Simulation summary

| Crystal | Space group | Case | Theory | Remark | Result | observed |
|---|---|---|---|---|---|---|
| MoBr$_{3}$ | P6$_{3}$/mcm, No. 193 | +0.8% biaxial strain in the (10-10) plane | PBE+D3(BJ) | - | lattice constant c 6.010 Å; density 4.919 g/cm³; mean distance to the nearest neighbour 2.585 Å; shortest distance from Mo to its first shell of neighbours 2.585 Å; longest distance from Mo to its first shell of neighbours 2.586 Å; strain normal to the (10-10) plane -0.385 % | unstrained MoBr3 (hexagonal, P63/mcm): density = 4.89 g/cm³ (298 K) |
| Au2ZnGeS4 | I-42m | at 4.5 GPa | PBEsol | doubtful | lattice constant c 11.54 Å | - |
| layered hexagonal AlN | P6$_{3}$/mmc, No. 194 | +0.75% biaxial strain in the (10-10) plane | PBE | - | lattice constant c 4.218 Å; density 3.390 g/cm³; mean distance to the nearest neighbour 1.912 Å; shortest distance from N to its first shell of neighbours 1.912 Å; longest distance from N to its first shell of neighbours 2.109 Å; strain normal to the (10-10) plane -0.667 % | unstrained AlN (wurtzite, P63mc): density = 3230 kg/m³, or 3.23 g/cm³ (300 K) |
| Cu$_{2}$InGaSe$_{4}$ | I$\bar{4}$, No. 82 | +1.5% biaxial strain in the (110) plane | PBE | - | lattice constant c 11.74 Å; density 5.305 g/cm³; mean distance to the nearest neighbour 2.485 Å; shortest distance from Se to its first shell of neighbours 2.453 Å; longest distance from Se to its first shell of neighbours 2.662 Å; strain normal to the (110) plane -1.149 % | - |
| Sr3Zr2O7 | I4/mmm | - | PBE | doubtful | lattice constant c 21.10 Å | - |
| NaLiTa$_{2}$O$_{6}$ | R3, No. 146 | - | PBE | doubtful | lattice constant c 13.89 Å | - |
| TaNbCN | P4/mmm | +1.2% biaxial strain in the (100) plane | r2SCAN | - | lattice constant c 4.511 Å; density 11.21 g/cm³; mean distance to the nearest neighbour 2.219 Å; shortest distance from N to its first shell of neighbours 2.219 Å; longest distance from N to its first shell of neighbours 2.256 Å; strain normal to the (100) plane -0.850 % | - |
| CaZn$_{3}$O$_{4}$ | R3m, No. 160 | -3.6% uniaxial strain along [11-20] | PBEsol | - | lattice constant c 33.31 Å; density 4.973 g/cm³; mean distance to the nearest neighbour 1.962 Å; shortest distance from Ca to its first shell of neighbours 2.134 Å; longest distance from Ca to its first shell of neighbours 2.383 Å; mean transverse strain 0.312 % | - |
| LaCrTeO$_{6}$ | P$\bar{3}$1c, No. 163 | +2.25% uniaxial strain along [11-20] | r2SCAN | - | lattice constant c 10.33 Å; density 5.684 g/cm³; mean distance to the nearest neighbour 1.995 Å; shortest distance from La to its first shell of neighbours 2.448 Å; longest distance from La to its first shell of neighbours 2.457 Å; mean transverse strain -0.823 % | - |
| Ti3AlC2 | P63/mmc | +1% uniaxial strain along [11-20] | PBE | - | lattice constant c 18.62 Å; density 4.191 g/cm³; mean distance to the nearest neighbour 2.233 Å; shortest distance from C to its first shell of neighbours 2.075 Å; longest distance from C to its first shell of neighbours 2.208 Å; mean transverse strain -0.183 % | unstrained Ti3AlC2 (312 MAX phase, P63/mmc): a = 3.075, c = 18.578 Å; unstrained Ti3AlC2 (P63/mmc): density = 4.21 g/cm³ |
| Cs$_{2}$SnICl$_{5}$ | I4mm, No. 107 | +1.5% biaxial strain in the (100) plane | PBE | - | lattice constant c 10.82 Å; density 3.348 g/cm³; mean distance to the nearest neighbour 2.839 Å; shortest distance from Cl to its first shell of neighbours 2.467 Å; longest distance from Cl to its first shell of neighbours 2.493 Å; strain normal to the (100) plane -0.946 % | - |
| ZrMoN$_{2}$ | R$\bar{3}$m, No. 166 | +1.5% uniaxial strain along [1-100] | PBE | - | lattice constant c 14.96 Å; density 8.016 g/cm³; mean distance to the nearest neighbour 2.228 Å; shortest distance from Zr to its first shell of neighbours 2.237 Å; longest distance from Zr to its first shell of neighbours 2.251 Å; mean transverse strain -0.536 % | - |
| Sn4S7Se | R3m | +2.4% uniaxial strain along [11-20] | PBEsol | - | lattice constant c 17.83 Å; density 4.518 g/cm³; mean distance to the nearest neighbour 2.576 Å; shortest distance from Se to its first shell of neighbours 2.684 Å; longest distance from Se to its first shell of neighbours 2.707 Å; mean transverse strain -0.538 % | - |
| Mn$_{2}$Ni$_{4}$InGa | R$\bar{3}$m, No. 166 | -1.2% uniaxial strain along [1-100] | PBEsol | - | lattice constant c 20.39 Å; density 8.848 g/cm³; mean distance to the nearest neighbour 2.449 Å; shortest distance from Mn to its first shell of neighbours 2.453 Å; longest distance from Mn to its first shell of neighbours 2.953 Å; mean transverse strain 0.483 % | - |
| NiCu$_{5}$Al$_{2}$ | R$\bar{3}$m, No. 166 | -1% biaxial strain in the (11-20) plane | PBEsol | - | lattice constant c 19.72 Å; density 7.652 g/cm³; mean distance to the nearest neighbour 2.444 Å; shortest distance from Ni to its first shell of neighbours 2.464 Å; longest distance from Ni to its first shell of neighbours 2.491 Å; strain normal to the (11-20) plane 0.696 % | - |
| CaSrHfTiO$_{6}$ | Pmm2, No. 25 | - | PBEsol | doubtful | lattice constant c 4.152 Å | - |
| Ga$_{2}$NAs | P3m1, No. 156 | -0.5% biaxial strain in the (10-10) plane | PBE | - | lattice constant c 6.067 Å; density 5.482 g/cm³; mean distance to the nearest neighbour 2.112 Å; shortest distance from Ga to its first shell of neighbours 1.967 Å; longest distance from Ga to its first shell of neighbours 2.169 Å; strain normal to the (10-10) plane 0.423 % | - |
| MnS | P63/mmc | -1.6% uniaxial strain along [11-20] | PBE | - | lattice constant c 5.939 Å; density 4.544 g/cm³; mean distance to the nearest neighbour 2.508 Å; shortest distance from S to its first shell of neighbours 2.508 Å; longest distance from S to its first shell of neighbours 2.529 Å | unstrained MnS (cubic): density = 3.99 g/cm³ (298 K) |
| Al2GaP2As | P3m1 | -3% biaxial strain in the (10-10) plane | PBE | - | lattice constant c 9.378 Å; density 3.457 g/cm³; mean distance to the nearest neighbour 2.360 Å; shortest distance from Ga to its first shell of neighbours 2.343 Å; longest distance from Ga to its first shell of neighbours 2.434 Å; strain normal to the (10-10) plane 1.962 % | - |
| CdHg4Te5 | I-4m2 | -0.75% biaxial strain in the (100) plane | PBE | - | lattice constant c 32.80 Å; density 7.072 g/cm³; mean distance to the nearest neighbour 2.868 Å; shortest distance from Cd to its first shell of neighbours 2.860 Å; longest distance from Cd to its first shell of neighbours 2.867 Å; strain normal to the (100) plane 0.650 % | - |
| Ta$_{2}$V$_{3}$CN$_{4}$ | P3m1, No. 156 | -1.2% biaxial strain in the (10-10) plane | PBE | - | lattice constant c 13.57 Å; density 10.09 g/cm³; mean distance to the nearest neighbour 2.103 Å; shortest distance from V to its first shell of neighbours 2.067 Å; longest distance from V to its first shell of neighbours 2.138 Å; strain normal to the (10-10) plane 0.656 % | - |
| Zr$_{4}$S$_{5}$SeTe$_{2}$ | P3m1, No. 156 | at 2 GPa | PBE+D3(BJ) | doubtful | lattice constant c 24.11 Å | - |
| PbZrO$_{3}$ | P4mm, No. 99 | - | PBEsol | doubtful | lattice constant c 4.257 Å | - |
| AlAsS$_{2}$Se$_{2}$ | P$\bar{4}$, No. 81 | +1% uniaxial strain along [110] | PBE+D3(BJ) | - | lattice constant c 8.385 Å; density 3.446 g/cm³; mean distance to the nearest neighbour 2.288 Å; shortest distance from Al to its first shell of neighbours 2.277 Å; longest distance from Al to its first shell of neighbours 2.417 Å; mean transverse strain -0.440 % | - |